Computed values

LDA gives YLuV2O8 (space group I-4m2) (remark: doubtful) a reciprocal of the direction-averaged inverse hole effective mass of 5.313 mₑ. r2SCAN gives stishovite (SiO2) a reciprocal of the direction-averaged inverse hole effective mass of 1.237 mₑ. WC gives zinc-blende ZnSe (space group F-43m) (+2% uniaxial strain along [001]) a reciprocal of the direction-averaged inverse hole effective mass of 0.207 mₑ, a strain energy Es of 1.144 meV atom⁻¹ and a uniaxial stress σ (positive in tension) of 0.939 GPa. Experiment gives unstrained ZnSe (zincblende, F-43m) a hole mass of 0.6 m_e. PBE+D3 gives zinc-blende InP (+1.2% [110] uniaxial strain) a reciprocal of the direction-averaged inverse hole effective mass of 0.117 mₑ. When unstrained InP (F-43m) is measured, the hole mass is 0.56 m_e (300 K). LDA predicts that antifluorite Li2Te (space group Fm-3m, No. 225) (-1.2% [111] uniaxial strain) has a reciprocal of the direction-averaged inverse hole effective mass of 0.448 mₑ. WC predicts that rock-salt LiF (remark: doubtful: the pseudopotential, basis or grid may have caused an error) has a reciprocal of the direction-averaged inverse hole effective mass of 2.509 mₑ. LDA predicts that trigonal TiSiC2 (space group P3m1, No. 156) has a reciprocal of the direction-averaged inverse hole effective mass of 0.300 mₑ. LDA gives NaNbN2 (space group R-3m) a reciprocal of the direction-averaged inverse hole effective mass of 0.312 mₑ. LDA gives trigonal CdZnTe2 (space group P3m1, No. 156) (keeping the HgZnTe2 lattice) a reciprocal of the direction-averaged inverse hole effective mass of 0.178 mₑ. SCAN gives GaAl2PAs2 (space group P3m1) a reciprocal of the direction-averaged inverse hole effective mass of 0.222 mₑ. r2SCAN predicts that cubic AlAs has a reciprocal of the direction-averaged inverse hole effective mass of 0.267 mₑ. r2SCAN predicts that Li6BiSb (space group P4/mmm) (1 + 1 superlattice) has a reciprocal of the direction-averaged inverse hole effective mass of 0.265 mₑ.